{"formula": "ordered In0.25Al0.75Sb", "sg": "Pmm2", "xc": "r2SCAN+rVV10", "formation energy from the elements [eV/atom]": -0.22}
{"formula": "CoIr", "sg": "R-3m", "xc": "DFT-r2SCAN", "calculated bandgap energy [eV]": 0.00}
{"formula": "CaFeTi(PO4)3", "sg": "R3c", "xc": "DFT-HSE06", "calculated bandgap energy [eV]": 4.07}
{"formula": "MoRe4C3", "sg": "P-6m2", "xc": "DFT-r2SCAN", "shear modulus [GPa]": 276, "Young's modulus E [GPa]": 676}
{"formula": "Bi2Cr3O12", "sg": "C2/c", "xc": "r2SCAN+rVV10", "energy relative to competing phases [meV atom⁻¹]": 3}
{"formula": "CaBe2As2", "sg": "Pnma", "xc": "DFT-HSE06", "calculated bandgap energy [eV]": 1.06}
{"formula": "BaZr4N6", "sg": "P2/c", "xc": "revTPSS", "formation energy from the elements [eV/atom]": -1.57}
{"formula": "1T-SnSe2", "sg": "P-3m1", "xc": "r2SCAN+rVV10", "ρ [g cm⁻³]": 5.82, "energy relative to competing phases [meV atom⁻¹]": -67, "cohesive energy of the solid [eV/atom]": 3.40, "experiment": "density 6.01 g/cm³ (trigonal), cohesive energy 3.03 eV per atom (heats of formation)"}
{"formula": "In2(CN2)3", "sg": "C2/m", "xc": "DFT-r2SCAN", "magnetization M [Bohr magnetons per atom]": 0.00}
{"formula": "Ni5Zn3Ga2", "sg": "C2/m", "case": "slab: large", "xc": "DFT-r2SCAN", "ΔE_ads(CO) at the r²SCAN level [eV]": -1.62}
{"formula": "HfZr2Cl6(011)", "sg": "Cm", "xc": "r2SCAN+rVV10", "remark": "may be polar", "E_surf [J/m^2]": 0.71}
{"formula": "Zn2Ge3Ta2O13(111)", "sg": "P-1", "xc": "DFT-r2SCAN", "E_surf [J/m^2]": 1.09}
{"formula": "double perovskite Ba2ScNbO6", "sg": "Fm-3m", "xc": "G₀W₀@r2SCAN, before the exciton", "calculated G0W0 band gap without excitonic effects [eV]": 4.64}
{"formula": "TlGa15As16", "sg": "I-43m", "xc": "DFT-r2SCAN", "donor level depth E_C − E_D (hydrogenic model) [meV]": 2.8, "a_B* of a hydrogen-like donor [Å]": 177.6, "static dielectric constant for point-charge screening": 14.5}
{"formula": "Zr7C2N6(100)", "sg": "P4332", "xc": "DFT-PBEsol", "E_surf [J/m^2]": 1.43}
{"formula": "Rh3In2P", "sg": "P4132", "xc": "DFT-PBEsol", "formation energy from the elements [eV/atom]": -0.48}
{"formula": "InSb3O6(PO4)2", "sg": "C2/m", "xc": "r2SCAN+rVV10", "shear modulus [GPa]": 26, "Young's modulus E [GPa]": 71}
{"formula": "HgOsO4", "sg": "Cmmm", "xc": "DFT-r2SCAN", "magnetization M [Bohr magnetons per atom]": 0.00}
{"formula": "ordered In0.2Ga0.8Sb", "sg": "I-4", "xc": "DFT-HSE06", "magnetization M [Bohr magnetons per atom]": 0.00}
{"formula": "Ca2BiBr", "sg": "C2/c", "xc": "DFT-r2SCAN", "calculated minimum direct band gap [eV]": 1.33}
{"formula": "Ga3AsS3", "sg": "Cmc21", "xc": "r2SCAN+rVV10", "magnetization M [Bohr magnetons per atom]": 0.00}
{"formula": "Ta2Si", "sg": "I4/mcm", "case": "(111) surface", "xc": "DFT-r2SCAN", "workfunction [eV]": 4.12}
{"formula": "Mg2NiF6", "sg": "P42/mnm", "xc": "DFT-r2SCAN", "bulk modulus B [GPa]": 111}
{"formula": "cubic antiperovskite Ca3SiO(100)", "xc": "DFT-r2SCAN", "E_surf [J/m^2]": 1.04}
{"formula": "Y8C3OSe4", "sg": "R-3m", "case": "He_{i} defect", "xc": "DFT-r2SCAN", "remark": "in a cell of 16 atoms", "interstitial helium binding energy [eV]": -1.54, "relaxation volume Ω_rel of an interstitial helium atom [Å³]": 6.5}
{"formula": "Y4Ta12O35Se", "sg": "P1", "case": "spin-restricted", "xc": "r2SCANh", "V/N [Å3/atom]": 12.5}
{"formula": "Ba3H2Si2O6", "sg": "P-3m1", "xc": "DFT-HSE06", "calculated bandgap energy [eV]": 5.75}
{"formula": "ordered Ba0.5Sr0.5O2", "sg": "P4/mmm", "xc": "DFT-r2SCAN", "formation energy from the elements [eV/atom]": -2.05}
{"formula": "Mg7Si6PoF42", "sg": "R-3", "xc": "DFT-r2SCAN", "V/N [Å3/atom]": 11.6}
{"formula": "TbIr2P(001)", "sg": "P21/c", "xc": "DFT-r2SCAN", "E_surf [J/m^2]": 1.75}
{"formula": "CaTiN2", "sg": "Cmc21", "xc": "DFT-r2SCAN", "shear modulus [GPa]": 56, "Young's modulus E [GPa]": 145}
{"formula": "SrCa3Se4", "sg": "R-3m", "xc": "r2SCAN+rVV10", "formation energy from the elements [eV/atom]": -2.34}